{"compound": "NH4GaF4", "space_group": "I4/mcm", "method": "HSE06+D3", "theoretical electronic band gap [eV]": 7.81}
{"compound": "Cu2Ni4S9Si3", "space_group": "Imm2", "method": "PBEsol", "theoretical electronic band gap [eV]": 0.00}
{"compound": "Ba2Cu11Mg4", "space_group": "P-3m1", "method": "PBEsol", "theoretical electronic band gap [eV]": 0.00}
{"compound": "Cl6GePbRb2", "space_group": "Pc", "method": "HSE06", "theoretical electronic band gap [eV]": 3.28}
{"compound": "BiBrCl6Pb2", "space_group": "Immm", "method": "HSE06", "theoretical electronic band gap [eV]": 2.85}
{"compound": "RaRu2Sb2", "space_group": "I4/mmm", "method": "r²SCAN+rVV10", "theoretical electronic band gap [eV]": 0.00}
{"compound": "AgCsMgTe2", "space_group": "P21/c", "method": "r²SCAN+rVV10", "theoretical electronic band gap [eV]": 1.96}
{"compound": "As3Cl2LiO4", "space_group": "P1", "method": "DD-RSH-CAM with spin-orbit coupling", "theoretical electronic band gap [eV]": 4.84}
{"compound": "Mn3S2Se", "space_group": "Imm2", "method": "HSE06", "theoretical electronic band gap [eV]": 3.04}
{"compound": "AsMn2SeTl", "space_group": "I4mm", "method": "r²SCAN+rVV10", "theoretical electronic band gap [eV]": 0.76}
{"compound": "MgGaF3", "space_group": "R3m", "method": "HSE06", "theoretical electronic band gap [eV]": 4.67}
{"compound": "BaMo3Se3", "space_group": "P63/m", "method": "r²SCAN+rVV10", "theoretical electronic band gap [eV]": 0.00}